{"compound": "hexagonal gadolinium sesquioxide", "method": "MACE-MPA-0+D3(BJ) (machine-learned potential)", "formation energy [eV per atom]": -3.69, "experimental value": "Gd2O3 (Ia-3): formation enthalpy -1817 kJ/mol"}
{"compound": "MgY₂GeS₆", "space_group": "P6̄m2", "method": "DFT (r2SCAN)", "remark": "doubtful: it includes the strain energy of another functional's geometry", "formation energy [eV per atom]": -1.43}
{"compound": "GeSi₅", "space_group": "P3m1", "method": "rSCAN", "remark": "doubtful: it includes the strain energy of another functional's geometry", "formation energy [eV per atom]": 0.01}
{"compound": "Sr₂SnZrO₆", "space_group": "P4/mmm", "method": "SevenNet-0 (machine-learned potential)", "formation energy [eV per atom]": -2.73}
{"compound": "ZnAl", "space_group": "Cmmm", "method": "DFT (r2SCAN)", "remark": "doubtful: it includes the strain energy of another functional's geometry", "formation energy [eV per atom]": 0.11}
{"compound": "W₂MoGe₂Si₄", "space_group": "Cm", "method": "r2SCAN+rVV10", "remark": "doubtful: it includes the strain energy of another functional's geometry", "formation energy [eV per atom]": -0.23}
{"compound": "Hg6S2Se3Te", "space_group": "P3m1", "method": "PET-OMAD-S+D3(BJ) (machine-learned potential)", "formation energy [eV per atom]": -0.13}
{"compound": "ordered Hf₀.₂₅Zr₀.₂₅Ti₀.₅Se₂", "space_group": "C222", "method": "PET-OMat-S+D3(BJ) (machine-learned potential)", "formation energy [eV per atom]": -1.02}
{"compound": "AlBNAs", "space_group": "P3m1", "method": "DFT (LDA)", "formation energy [eV per atom]": -0.71}
{"compound": "NbOS", "space_group": "Cmmm", "method": "DFT-PBEsol", "formation energy [eV per atom]": -1.74}
{"compound": "Al₃B₅N₈", "space_group": "Pm", "method": "DFT (LDA)", "remark": "doubtful: it includes the strain energy of another functional's geometry", "formation energy [eV per atom]": -1.10}
{"compound": "ordered In₀.₅Al₀.₅Sb₀.₇₅As₀.₂₅", "space_group": "R3m", "method": "PET-OMAD-S (machine-learned potential)", "formation energy [eV per atom]": -0.13}
{"compound": "PtPdSe₂S₂", "space_group": "P1̄", "method": "rev-vdW-DF2", "formation energy [eV per atom]": -0.30}
{"compound": "GdAu₃Al₇", "space_group": "R3̄c", "method": "DFT-PBE", "formation energy [eV per atom]": -0.53}
{"compound": "TiMoN2", "space_group": "P63/mmc", "method": "DFT (r2SCAN)", "formation energy [eV per atom]": -1.08}
{"compound": "barium zirconium trisulfide", "space_group": "P6₃/mmc", "method": "DFT-PBEsol", "remark": "doubtful: it includes the strain energy of another functional's geometry", "formation energy [eV per atom]": -1.82}